Calculated properties

We ran r²SCAN+rVV10 on rescaled rev-vdW-DF2 geometries on near-surface diffusion of C deeper into Si/Ti-terminated TiSi(210) (axes b < c < a, 1.0 C atoms/nm², from its most stable site up to 2.15 Å deep to that 2.15 to 4.3 Å deep) (remark: not checked against measurements; a host atom moved far off its site) and found that its overall energy barrier without zero-point correction is 1.86 eV.